DFT results

Compound; System; Theory; Remark; E(adsorbed products) − E(separated reactants) [eV]; ΔE_rxn (separated reactants → separated products) [eV]
a-HfO2 with an OH site density of 6.7 sites/nm²; "reaction O-H* + HfCp(OMe)3 → O-Hf(OMe)3* + CpH (HfCp(OMe)3 = (cyclopentadienyl)trimethoxohafnium) at a full inhibitor layer of acetic acid (bound by AcOH + OH* → C2H3O2* + H2O; 6.7 per nm²), less one molecule per cell,, 1.19 nm² periodic slab model"; ωB97M-V//r2SCAN+rVV10; "not checked against measurements; a surface atom is drawn up, over an unknown barrier; one patch of a glass that a learned potential made"; -0.60; -0.44